1. CaMg₅Ga₂ (C2/m): BEEF-vdW electronic DOS in a window of about ±0.4 eV centered on the Fermi energy 0.386 states/eV per atom
2. ZrPt₂Se₄Te₂ (P3m1), Zr_Pt⁰ (next to 3 Se and 3 Te), 36-atom cell: r²SCAN+D3(BJ)+SOC electronic DOS in a window of about ±0.4 eV centered on the Fermi energy 0.209 states/eV per atom
3. La14InSn (P4/mmm), neutral La vacancy (site 1 of 5), 32-atom cell: HSE06 hybrid DFT electronic DOS in a window of about ±0.4 eV centered on the Fermi energy 1.118 states/eV per atom
4. MgTiZn (P4/nmm), In_Mg, 1 in 8: BEEF-vdW electronic DOS in a window of about ±0.4 eV centered on the Fermi energy 0.789 states/eV per atom
5. BaAuO₂ (P6₃/mmc): HSE06 hybrid DFT (remark: doubtful: the cells may be in different spin or electronic states, so their differences needn't come from the stated change) electronic DOS in a window of about ±0.4 eV centered on the Fermi energy 1.059 states/eV per atom
6. Hf₅Zr₃C₈ (P3m1), W_Zr (site 2 of 3), 1 in 9: r2SCAN meta-GGA electronic DOS in a window of about ±0.4 eV centered on the Fermi energy 0.260 states/eV per atom
7. VMoIr₆ (P6̄m2), Cu_Ir (site 2 of 2), 8.33% Cu: DFT (PBEsol) electronic DOS in a window of about ±0.4 eV centered on the Fermi energy 0.618 states/eV per atom
8. Sn3Ge4 (P1), Mn substituting for Sn (site 2 of 6), 1 in 12: HISS electronic DOS in a window of about ±0.4 eV centered on the Fermi energy 0.123 states/eV per atom, spin polarization around the Fermi energy 23.22 %, total spin magnetic moment of the cell 3.682 μ_B, largest local magnetic moment (spin contribution) 4.281 μ_B
9. ZrMnGe₂ (P4/nmm), Mo_Mn, 1 in 8: DFT-LDA electronic DOS in a window of about ±0.4 eV centered on the Fermi energy 0.548 states/eV per atom, spin polarization around the Fermi energy 8.34 %
10. HfZrC (P3m1), V_Hf⁰, 27-atom cell: HSE06 hybrid DFT electronic DOS in a window of about ±0.4 eV centered on the Fermi energy 0.500 states/eV per atom
11. NbPt₁₂Al₃ (P4/mmm), In_Al (site 2 of 2), 1 in 6: HSE06 hybrid DFT electronic DOS in a window of about ±0.4 eV centered on the Fermi energy 0.364 states/eV per atom
12. CaIrO₃ (Cmcm), Ga_Ir, 1 in 6: r2SCAN meta-GGA electronic DOS in a window of about ±0.4 eV centered on the Fermi energy 0.477 states/eV per atom
13. Y2IrPd3Ga4 (P-4m2), Pt substituting for Ir, 1 in 4: r2SCAN meta-GGA electronic DOS in a window of about ±0.4 eV centered on the Fermi energy 0.511 states/eV per atom
14. Ti₂FeIr (Fm3̄m), Ti_Fe⁰, 32-atom cell: BEEF-vdW electronic DOS in a window of about ±0.4 eV centered on the Fermi energy 0.761 states/eV per atom, spin polarization around the Fermi energy 23.85 %, total spin magnetic moment of the cell 4.754 μ_B, largest local magnetic moment (spin contribution) 1.270 μ_B
15. keithconnite (Pd₂₀Te₇), Co_Pd (site 1 of 4), 1 in 20: rev-vdW-DF2+SOC electronic DOS in a window of about ±0.4 eV centered on the Fermi energy 0.550 states/eV per atom, total spin magnetic moment of the cell 1.605 μ_B, largest local magnetic moment (spin contribution) 1.502 μ_B, highest atom-resolved orbital moment m_L in absolute value 0.124 μ_B
16. LaHfAu₂Ga₂ (Amm2), V_Ga⁰, 24-atom cell: HISS (remark: doubtful: the average over energy may be far from the value at the Fermi level itself, and can even change the other way) electronic DOS in a window of about ±0.4 eV centered on the Fermi energy 0.454 states/eV per atom
17. Ta₃NbV₂C₆ (P3m1), v_C⁰ (site 6 of 6), 48-atom cell: HSE06 hybrid DFT electronic DOS in a window of about ±0.4 eV centered on the Fermi energy 0.293 states/eV per atom
18. Ni3Sn-type Ti₃In: rVV10 electronic DOS in a window of about ±0.4 eV centered on the Fermi energy 1.233 states/eV per atom
19. BaPd₄Bi₂ (P4₂/mnm), Sb_Bi, 1 in 8: DFT (PBEsol) electronic DOS in a window of about ±0.4 eV centered on the Fermi energy 0.562 states/eV per atom
20. Pt₅AlSn (P4/mmm), Sn_Pt⁰ (11-fold site), 28-atom cell: DFT-LDA electronic DOS in a window of about ±0.4 eV centered on the Fermi energy 0.269 states/eV per atom
21. YScTe4 (C2/c): r2SCAN meta-GGA electronic DOS in a window of about ±0.4 eV centered on the Fermi energy 0.293 states/eV per atom, ScTe₂–YTe₂ mixing energy (Immm endmembers as reference) 9.752 meV per atom
22. Sc₃ZnO (P6₃/m), Nᵢ⁰, 30-atom cell: HISS electronic DOS in a window of about ±0.4 eV centered on the Fermi energy 0.562 states/eV per atom
23. V₂WSi₃Ge₃ (C2): DFT (PBEsol) electronic DOS in a window of about ±0.4 eV centered on the Fermi energy 0.439 states/eV per atom, V₂WSi₆–V₂WGe₆ mixing energy (C222 endmembers as reference) 30.51 meV per atom
24. Sr₆RhGa₂ (P31m), V_Sr⁰ (11-fold site), 27-atom cell: DFT (PBEsol) electronic DOS in a window of about ±0.4 eV centered on the Fermi energy 0.739 states/eV per atom
25. La4PdAg3 (P4/mmm), Au substituting for Ag (14-fold site), 1 in 12: AM05 electronic DOS in a window of about ±0.4 eV centered on the Fermi energy 1.032 states/eV per atom
26. ZrAuAl₂ (P4/mmm), V_Au⁰, 32-atom cell: rMS-RPBEl electronic DOS in a window of about ±0.4 eV centered on the Fermi energy 0.446 states/eV per atom
27. YbNi₄P₂ (P4₂/mnm): r²SCAN-L electronic DOS in a window of about ±0.4 eV centered on the Fermi energy 0.698 states/eV per atom
28. 4H(b)-TaSe₂: SCAN+rVV10 electronic DOS in a window of about ±0.4 eV centered on the Fermi energy 0.528 states/eV per atom
29. Ta₂Sn₂S₇Se (P3m1), Sb_S (site 1 of 7), 1 in 28: HSE06+D3(BJ) electronic DOS in a window of about ±0.4 eV centered on the Fermi energy 0.258 states/eV per atom
30. HfZr₃N₄ (P6̄m2), V_N⁰ (next to 6 Zr), 32-atom cell: DFT-LDA electronic DOS in a window of about ±0.4 eV centered on the Fermi energy 0.314 states/eV per atom
31. Fe₃Ga (Pm3̄n), V_Ga⁰, 32-atom cell: r²SCAN+rVV10 electronic DOS in a window of about ±0.4 eV centered on the Fermi energy 0.638 states/eV per atom, spin polarization around the Fermi energy -43.36 %, total spin magnetic moment of the cell 61.76 μ_B, largest local magnetic moment (spin contribution) 2.792 μ_B
32. Sn₄Ge₅Si₇ (Cm): DFT-LDA electronic DOS in a window of about ±0.4 eV centered on the Fermi energy 0.086 states/eV per atom